Calculated properties

According to r2SCAN, orthorhombic Ru3Pd2Ge2Si3 (Cmmm, orthorhombic) has a longest center-to-vertex distance in the Si coordination polyhedron of 2.625 Å.

At the PBE level, hexagonal CdZnSi (cadmium zinc silicide) (P-6m2, hexagonal) (pressurized to 8 GPa) (remark: doubtful) shows a longest center-to-vertex distance in the Si coordination polyhedron of 2.471 Å.

At the PBE level, orthorhombic Ni2GeSi (Pmc2_1, orthorhombic) shows a longest center-to-vertex distance in the Si coordination polyhedron of 2.781 Å.

According to PBE, monoclinic SnGeSi (Cm, monoclinic) (-0.8% (001) biaxial strain) has a longest center-to-vertex distance in the Si coordination polyhedron of 2.621 Å and a lattice strain perpendicular to the (001) planes of 0.478 %.

According to PBE, monoclinic GeSiN2O (Cm, monoclinic) (+1.5% (001) biaxial strain) has a longest center-to-vertex distance in the Si coordination polyhedron of 1.772 Å and a lattice strain perpendicular to the (001) planes of -0.426 %.

According to LDA, FeB-type TiSi (Pnma) has a longest center-to-vertex distance in the Si coordination polyhedron of 2.725 Å.

At the PBE level, ScNbSi2 (Pmc21) shows a longest center-to-vertex distance in the Si coordination polyhedron of 2.849 Å.

According to PBE, orthorhombic HfVSi4 (hafnium vanadium silicide) (Amm2, orthorhombic) has a longest center-to-vertex distance in the Si coordination polyhedron of 2.987 Å.

At the PBEsol level, monoclinic SnSi5C2Ge4 (Pm, monoclinic) (-0.5% (001) biaxial strain) shows a longest center-to-vertex distance in the Si coordination polyhedron of 2.501 Å and a lattice strain perpendicular to the (001) planes of 0.385 %.

According to PBE, MnP-type platinum silicide (-2.4% (001) biaxial strain) has a longest center-to-vertex distance in the Si coordination polyhedron of 2.816 Å and a lattice strain perpendicular to the (001) planes of 2.396 %.

According to rev-vdW-DF2, orthorhombic Si4C3Ge (Pmm2, orthorhombic) (pressurized to 2 GPa) has a longest center-to-vertex distance in the Si coordination polyhedron of 2.433 Å and a volume change of -2.813 %.

According to PBEsol, FeB-type zirconium monosilicide (-0.8% (001) biaxial strain) has a longest center-to-vertex distance in the Si coordination polyhedron of 2.894 Å and a lattice strain perpendicular to the (001) planes of 0.409 %.